First-principles data

Within r2SCAN, cubic Sc₂OsPb (Fm3̄m, No. 225) is found to have a heat of formation of -0.29 eV atom⁻¹. Within r2SCAN, monoclinic Fe₄Co₅Ge(001) (C2/m, No. 12) is found to have a work function φ of 4.41 eV. triclinic Bi₁₆SiO₁₉(SO₃)₇(001) (P1, No. 1) was studied in r2SCAN, where its surface energy equals 0.50 J/m². The (10-11) surface of MoP (P-6m2) was studied in r2SCAN (remark: on the Mo side of (10−11), nearest to Mo), where its activation barrier E_a for NH₃(ads) dissociation calculated with the r2SCAN functional equals 0.97 eV, its final-state energy for NH₃ dissociation onto adjacent sites (r2SCAN) equals -1.93 eV and its r2SCAN transition-state energy for NH₃ dissociation equals -0.114 eV. Within HSE06, tetragonal Zn₂SiSe₄ (I4̄, No. 82) is found to have a calculated minimum direct band gap of 2.77 eV, a calculated fundamental gap including spin–orbit effects of 2.63 eV, a calculated density of 4.78 g/cm³ and an energy above the convex hull of competing phases of 38 meV per atom. Within r2SCAN, Pᵢ in n = 3 Ruddlesden–Popper Sr₄Ti₃O₁₀ (remark: with one O atom pushed out of its site) is found to have a P binding energy (one added atom) of -3.74 eV and a ΔV_rel(P_i) of 23.7 Å³. Within HSE06, monoclinic RbAs₃O₈ (C2/c, No. 15) is found to have a volume of 14.6 Å³ per atom. Within r2SCAN, tetragonal BaGa₃Sn(100) (I4mm, No. 107) is found to have a surface energy of 0.58 J/m². rhombohedral Sr₂Rh₃Cu(022̄1) (R3̄m, No. 166) was studied in r2SCAN, where its surface energy equals 1.20 J/m². tetragonal Hf₂SiAs₂Te (P4̄m2, No. 115) was studied in r2SCAN, where its magnetic moment per atom equals 0.00 μB/atom. Within RPBE, tetragonal W₂B(001) (I4/mcm, No. 140) is found to have an O adsorption energy (RPBE) of -1.71 eV, a C adsorption energy (RPBE) of -0.15 eV and a carbon adsorption energy minus oxygen adsorption energy calculated with the RPBE functional of 1.56 eV. orthorhombic ZnInAlO₄(130) (Cmcm, No. 63) was studied in r2SCAN, where its surface energy equals 1.35 J/m². orthorhombic Rh₂Hg₂B (Cmcm, No. 63) was studied in r2SCAN (remark: another defect is cheaper), where its lowest antisite pair formation energy equals 1.34 eV. rhombohedral Zr₂Mo₂C₃ (R3̄m, No. 166) was studied in r2SCAN, where its average surface energy γ_avg of the Wulff particle equals 1.88 J/m², its surface area fraction of the dominant form on the equilibrium crystal shape equals 57 %, its flatness of the minimum-surface-energy crystal shape equals 1, its elongation of the Wulff shape equals 1.1, its Wadell sphericity of the Wulff polyhedron equals 0.85 and its nanoparticle formation energy (size 5 nm) equals -0.372 eV atom⁻¹. monoclinic CsHg₂Br₅ (P2₁/m, No. 11) was studied in r2SCAN, where its magnetic moment per atom equals 0.00 μB/atom. Within r2SCAN+U, monoclinic GaVO₂ (C2/m, No. 12) is found to have a heat of formation of -1.89 eV atom⁻¹. Within r2SCAN, L12 Pt₃Cd is found to have a calculated density of 18.05 g/cm³, an energy above the convex hull of competing phases of -3 meV per atom, a cohesive energy per atom of 4.75 eV atom⁻¹ and a density of states at the Fermi level of 0.99 per eV per atom. The (201) surface of Ca3MgO4 (Cmmm) was studied in r2SCAN, where its valence band maximum below the vacuum level equals 4.31 eV. Within r2SCAN+rVV10, trigonal Ti₄In₂CO (P3̄m1, No. 164) is found to have a calculated density of 6.41 g/cm³, an energy above the convex hull of competing phases of 53 meV per atom, a cohesive energy per atom of 5.58 eV atom⁻¹ and a density of states at the Fermi level of 0.45 per eV per atom. tetragonal KNa₂CuO₂ (I4mm, No. 107) was studied in r2SCAN+rVV10, where its magnetic moment per atom equals 0.00 μB/atom. Within r2SCAN, NdMg12 (I4/mmm) (remark: 4f moments left out) is found to have a magnetic moment per atom of 0.00 μB/atom. Within r2SCAN+U, Y5W2O12 (C2/m) (remark: the magnetic order is undecided) is found to have a maximum local moment m_max of 0.18 μB, a saturation magnetic polarisation J_s of 0.05 T and an energy gain of the FM state over the most stable alternative spin configuration of 0.0 meV per magnetic atom. Within r2SCAN, InGa2As3 (Cc) is found to have a high-frequency dielectric constant ε_∞ (r2SCAN) of 12.05. orthorhombic Ti₄GaC₂(130) (Cmcm, No. 63) was studied in r2SCAN (remark: on (130), N next to Ti, H to Ga and Ti), where its activation barrier E_a for NH₃(ads) dissociation calculated with the r2SCAN functional equals 0.56 eV, its final-state energy for NH₃ dissociation onto adjacent sites (r2SCAN) equals -1.84 eV and its r2SCAN transition-state energy for NH₃ dissociation equals -0.644 eV. trigonal LaIr₂O₆ (P3̄1m, No. 162) was studied in r2SCAN, where its volume equals 13.6 Å³ per atom. Within r2SCAN, from the Fermi surface, tetragonal Y₂FeAl₈ (P4/mmm, No. 123) is found to have a mean plasma energy ħω_p of 3.30 eV. Within HSE06, rhombohedral La₃SnO₆ (R3̄, No. 148) is found to have a magnetic moment per atom of 0.00 μB/atom. cubic GaAl₃As₄ (I4̄3m, No. 217) (elements: As and Ga) was studied in r2SCAN, where its ΔE for the lowest-energy As↔Ga site swap equals 2.78 eV. Within r2SCAN, orthorhombic Ag₂CdIn₂S₅ (C222₁, No. 20) is found to have a magnetic moment per atom of 0.00 μB/atom. Within r2SCAN, Ti8V15O52(PO4) (R3) is found to have a volume of 15.2 Å³ per atom. Within r2SCAN, Bᵢ in half-Heusler DyPtBi (remark: 4f moments left out) is found to have a B binding energy (one added atom) of -3.73 eV, a ΔV_rel(B_i) of 8.2 Å³ and a net cell magnetic moment change ΔM for one added B atom of 0.97 μB. palmierite-type Ba₃V₂O₈(0001) was studied in r2SCAN+rVV10, where its surface energy equals 0.71 J/m².